| Crystal | Case | Method | Remark | Electric quadrupole coupling constant C_Q of the O-17 nucleus [MHz] |
|---|---|---|---|---|
| a-InGaZnO₄ model prepared by cooling at 270 K/ps | O atom (bonded to 1 In and 2 Ga; 3.16 Å from the defect) at interstitial H (charge -1; as a hydroxyl; nearest metals Zn at 2.4 Å, Zn at 2.4 Å, In at 2.5 Å, Ga at 2.6 Å and In at 2.6 Å) | LAK on r2SCAN geometries | such values missed their lab check; a learned potential made the glass; metals trap two of the electrons, and in HSE06 such forms are almost never as stable as charge +1 | 3.10 |